Simulation summary

With r2SCAN, we obtain for an isolated 0.66 nm thick (111) slab of rhodium (Fm-3m) (thickness: 3 atomic layers, adsorbate: H (ordered, top side only), coverage: 8 atoms/nm²) (remark: magnetic here, unlike the bulk, perhaps spuriously) a height of H above the film's highest atom of 0.94 Å and a shortest distance from adsorbed H to Rh of 1.82 Å.
With r2SCAN, we obtain for an isolated 1.04 nm thick (100) slab of ruthenium aluminide (Pm-3m) (7 atomic layers, Al-terminated on both sides, ordered H adlayer of 5.6 atoms/nm² on the top surface) a height of H above the film's highest atom of 1.60 Å and a shortest distance from adsorbed H to Al of 1.60 Å.
With r2SCAN, we obtain for an isolated 1.75 nm thick (0001) slab of molybdenum phosphide (P-6m2) (11 atomic layers, Mo-terminated on both sides, ordered H adlayer of 5.5 atoms/nm² on the top surface) a height of H above the film's highest atom of 0.77 Å and a shortest distance from adsorbed H to Mo of 2.02 Å.